Q: What does DFT (PBEsol) give for neutral Li_i in trigonal RbNaIrF6 (P312) (27-atom supercell)?
A: The total magnetic moment per cell is 2 μ_B and the maximum local spin moment is 0.382 μ_B.

Q: What does SevenNet-l3i5 (machine-learned potential) give for tetragonal Y2Cu8Al3Ga (P-4m2)?
A: The mean atomic volume is 15.0 Å3/atom.

Task: estimate the r²SCAN+D3(BJ) result for N_S (site 2 of 3) in monoclinic W2S3Se (P2_1/m) (N doping level: 16.7%).
Answer: cell parameter a 5.485 angstrom, length of lattice vector b 3.171 angstrom, unit-cell edge length c 12.65 angstrom, average of the 3 shortest interatomic distances from the doping site 2.013 angstrom and change in cell volume per atom -1.751 %

Task: estimate the r²SCAN+SOC result for Pb_Cu in cubic Pt7Cu (Fm-3m) (substitution level 1/4).
Answer: density of states N(E) averaged over approximately EF ± 0.4 eV 1.034 states/eV per atom

Task: estimate the WC result for a slab cut parallel to the (100) plane of MgBiS2Br (approximately 13 Å thick, indexed in the ordered unit cell, with La on the outermost Bi sites).
Answer: calculated smallest direct gap 1.844 eV

Q: What does PET-MAD-S 1.6+D3(BJ) (machine-learned potential) give for rhombohedral NbSe2H (R3m)?
A: The Hill shear modulus is 29.16 GPa, the VRH Young's modulus is 72.03 GPa and the Poisson's ratio from the Hill-averaged bulk and shear moduli is 0.235.

Task: estimate the HLE17 result for monoclinic FeAsO4 (ferric arsenate) (C2).
Answer: calculated largest spacing between adjacent energy levels near the Fermi level 2.316 eV and calculated energy separation between the highest filled and lowest empty states 2.316 eV

Q: What does DFT (r2SCAN) give for the (110) facet of tetragonal Sc4PS4 (I4/m) (17.3 Å thick layer)?
A: The surface energy γ is 1.11 J/m2.

Q: What does PBEsol+DMFT give for tetragonal MoFe4 (I4/m)?
A: The maximum PM-phase persistent d-shell moment is 1.547 μ_B and the maximum equal-time d-shell moment is 2.225 μ_B.

Task: estimate the DFT-LDA result for MgCd2ZnTe4 (P-42m).
Answer: mean atomic volume 31.6 Å3/atom

Q: What does HISS give for the (001) surface of Au5Ag6Ga (Immm) (6.0 Å film) (remark: doubtful: it includes the strain energy of another functional's geometry)?
A: The surface energy γ is 0.97 J/m2.

Q: What does r²SCAN+rVV10 give for cubic ZnCr2Te4 (Fd-3m)?
A: The density of states N(E) averaged over approximately EF ± 0.4 eV is 0.138 states/eV per atom, the spin polarisation of the electronic states near the Fermi level is 74.13 % and the maximum local spin moment is 3.235 μ_B.